Calculated properties

formula & symmetry & case & theory & remark & result & expt. \\
\hline
Sc2Zn3In3 & Pmmm & Nb substituting for Sc, 25% Nb & HSE & - & DOS within ~0.4 eV of EF 0.290 states/eV per atom & - \\
MnPt₃Sb₈ & #148 & neutral H interstitial defect (Hᵢ), supercell of 24 atoms & PBEsol+DMFT & not the ground state & largest local d moment surviving at long times in the paramagnet 3.004 μB; highest instantaneous on-site magnetic moment of the d electrons 3.232 μB & - \\
Pt₂CuAl & #123 & Ga incorporated on the Cu sublattice (GaCu), 1/8 substitution & DFT-LDA & doubtful: it includes the strain energy of another functional's geometry & substitutional energy -0.51 eV & - \\
Ba2GeO2S2 & P21/m & (010) surface, 15.3 Å film & HSE & - & E_vac − E_CBM 2.03 eV & - \\
Ca3Al2O6 & I4/mmm & - & HSE & - & formation energy -3.06 eV atom⁻¹ & Ca3Al2O6 (Pa-3): formation enthalpy -857.5 kcal/mol (298 K) \\
Cu₇In₆ & #166 & - & r2SCAN+D3(BJ)-ATM & - & DOS within ~0.4 eV of EF 0.282 states/eV per atom & - \\
Ga₇P₂As₄Sb & #160 & Pb incorporated on the Ga sublattice (PbGa) (site 3 of 7), 1/21 substitution & mBEEF & doubtful & net spin magnetisation per cell 0.375 μB; largest local spin magnetic moment μ_spin 0.053 μB & - \\
stannous selenide & - & Ga incorporated on the Sn sublattice (GaSn) in a sheet, 1/18 substitution & GGA-PBEsol & - & E_vac − EF 4.18 eV & - \\
RbPdF₆ & #166 & - & PET-MAD-S 1.6 (machine-learned potential) & - & compression modulus 24 GPa & - \\
CoCu₃Al₄(110) & #123 & thickness t = 10.3 Å & r²SCAN & - & magnetic moment 0.08 μB/atom & - \\
Cs₂OsCl₅Br & #107 & S incorporated on the Br sublattice (SBr), 1/4 substitution & r2SCAN-L & doubtful: the cells may differ in a second way, such as a distortion that only some of them made, so their differences needn't come from the stated change & DOS within ~0.4 eV of EF 0.337 states/eV per atom; spin polarization near the Fermi level -86.28 % & - \\
ZrSSe & Pm & Ta substituting for Zr (next to 4 S and 2 Se), 1 in 8 & GGA-PBEsol & doubtful: it includes the strain energy of another functional's geometry & substitutional energy 1.79 eV & - \\
Al₈C₃N₄ & #166 & As incorporated on the Al sublattice (AsAl) (next to 1 N), 1/24 substitution & GGA-PBEsol & - & substitutional energy 3.88 eV & - \\
Hg₃Zn₄Te₇ & #1 & - & BLYP & - & calculated widest band gap in the vicinity of the Fermi level 0.318 eV; calculated energy of the lowest unoccupied state relative to the highest occupied state 0.318 eV & - \\
MnPd₄Cu₃ & #123 & - & r²SCAN & not the ground state & a 4.257 Å; lattice parameter c 6.016 Å & - \\
wurtz-stannite MgCu₂SiS₄ & - & Cd incorporated on the Cu sublattice (CdCu), 1/8 substitution & DFT-LDA & doubtful: it includes the strain energy of another functional's geometry & substitutional energy 1.78 eV & - \\
Zr₄Zn₃Al(110) & #123 & thickness t = 10.8 Å & r²SCAN & - & E_vac − EF 3.89 eV & - \\
V₄NiGa(010) & #65 & thickness t = 6.2 Å & DFT-LDA & - & DOS within ~0.2 eV of EF 1.572 states/eV per atom & - \\
PdAuBi₄(010) & #14 & thickness t = 6.8 Å & r2SCAN+SOC & doubtful: it includes the strain energy of another functional's geometry & surface energy 0.42 J/m^2 & - \\
Ca₂AuCu & #123 & neutral Ca vacancy defect (VCa), supercell of 32 atoms & GGA-PBEsol & - & DOS within ~0.4 eV of EF 0.619 states/eV per atom & - \\
perovskite erbium manganite(001) & - & thickness t = 5.2 Å & GGA-PBEsol & - & magnetic moment 1.38 μB/atom & - \\
NiCuTe(110) & #216 & thickness t = 6.1 Å & HSE & doubtful: it includes the strain energy of another functional's geometry & surface energy 0.82 J/m^2 & - \\
C15 TaV2 & Fd-3m & - & OFR2 & - & DOS within ~0.4 eV of EF 1.424 states/eV per atom & - \\
Ti₄MoNi & #123 & - & HSEsol & - & calculated VBM–CBM gap 0.00 eV & - \\
CdZn4S3Te2 & Imm2 & (100) surface, 8.1 Å film & HISS+SOC & - & VBM depth below vacuum 6.03 eV & - \\
TaPd₆Te & #123 & neutral C interstitial defect (Cᵢ), 32-atom supercell, referenced to the pure elements & r2SCAN+SOC & doubtful: it includes the strain energy of another functional's geometry & E_f 2.53 eV & - \\
Li₄SeO₅(001) & #15 & thickness t = 11.6 Å & GGA-PBEsol & - & surface energy 0.63 J/m^2 & - \\
HfZrTi2N4 & P4/mmm & Ge substituting for Ti, 1 in 8 & vdW-DF-C09 & - & DOS within ~0.4 eV of EF 0.396 states/eV per atom & - \\
CaSb3 & C2/m & neutral Ca-on-Sb antisite (3-fold site), 32-atom cell, Sb-rich & HSE & doubtful: it includes the strain energy of another functional's geometry & E_f 1.16 eV & - \\
LiBa₂AlS₄(100) & #11 & thickness t = 13.7 Å & HSE & - & calculated smallest direct gap 3.008 eV & - \\
Cd2Zn2S3Se & Fmm2 & As substituting for S (site 2 of 2), 1 in 12 & HSE & doubtful & calculated widest band gap in the vicinity of the Fermi level 0.863 eV & - \\
PtAu2 & P-3m1 & (11-20) surface, 7.1 Å film & HSE & - & DOS within ~0.2 eV of EF 0.315 states/eV per atom & - \\